Calculated properties

Formula, Symmetry, Case, Method, Remark, Result, experimental value
LaTa3O9, #62, -, Boltzmann equation in the hybrid HSE06, -, "relative coherence contribution to the lattice thermal conductivity at 300 K (BTE, HSE06) 24.00 %; avg. phonon linewidth/frequency (300 K, BTE, HSE06) 2.70 %", -
CdBe3Se4, #31, -, r2SCAN+rVV10, -, formation enthalpy -0.85 eV/atom, -
Zn2P2O7, #1, -, HSE, -, net magnetic moment μ 0.00 Bohr magnetons per atom, -
KSrNi2H6, #225, -, r²SCAN, -, net magnetic moment μ 0.00 Bohr magnetons per atom, -
Li3Ba2NbN4, C2/c, -, HSE, -, net magnetic moment μ 0.00 Bohr magnetons per atom, -
Ba3BN3, #176, -, r²SCAN, -, net magnetic moment μ 0.00 Bohr magnetons per atom, -
Ir2Ga3, #116, -, r²SCAN, -, net magnetic moment μ 0.00 Bohr magnetons per atom, -
BaCaTaN3, P21/c, -, r²SCAN, -, formation enthalpy -1.38 eV/atom, -
FeHf4S8, #216, -, r2SCAN+rVV10, -, formation enthalpy -1.59 eV/atom, -
KBa3Ti2Ta2O12, P-4m2, -, r²SCAN, -, V/N 13.0 Å³ per atom, -
BaSrHgSn(201) surface, #129, -, r²SCAN, -, γ_surf 0.53 J m⁻², -
MgMn5O7F, #160, -, r2SCAN+U, -, density 4.46 g/cm³; formation energy ΔE_cp relative to the most competing phases 53 meV/atom, -
LaIrPt2Si, #99, -, r²SCAN, -, G 67.2 GPa; modulus of elasticity 178 GPa, -
Li5Sr2Mg2O2F9, #63, -, r²SCAN, -, density 3.54 g/cm³; formation energy ΔE_cp relative to the most competing phases 36 meV/atom; cohesion energy 4.84 eV/atom, -
V2Mo2C3(100) surface, #139, -, r²SCAN, -, γ_surf 1.71 J m⁻², -
Ag2MgSnTe4, #82, -, r2SCAN+rVV10, -, formation enthalpy -0.35 eV/atom, -
β-MnB, -, -, r²SCAN, -, net magnetic moment μ 1.04 Bohr magnetons per atom, saturation moment per atom = 0.915 μB (FeB type)
CuAu-ordered GaAlAs2, P-4m2, (001) surface, r²SCAN, -, γ_surf 0.95 J m⁻², -
ScTiB4(10-12) surface, #191, -, r²SCAN, -, electron work function 4.01 eV, -
CsIn(TeO3)BrCl, #2, -, HSE, -, calculated minimum vertical gap between the valence and conduction bands 4.79 eV; calculated band gap in the presence of spin-orbit coupling 4.58 eV; density 4.31 g/cm³; formation energy ΔE_cp relative to the most competing phases 49 meV/atom, -
ZrGe2O6, #136, -, r²SCAN, -, G 121 GPa; modulus of elasticity 310 GPa, -
Sn4S5, #87, -, r2SCAN+rVV10, -, density 4.87 g/cm³; formation energy ΔE_cp relative to the most competing phases 105 meV/atom; cohesion energy 3.67 eV/atom; DOS at E_F 0.37 per eV per atom, -
BaPr2Te2F4, I4/mmm, -, HSE, 4f levels left out, calculated minimum vertical gap between the valence and conduction bands 1.42 eV, -
Zn2In, #194, -, r²SCAN, -, density 7.21 g/cm³; formation energy ΔE_cp relative to the most competing phases 78 meV/atom; cohesion energy 1.70 eV/atom; DOS at E_F 0.28 per eV per atom, -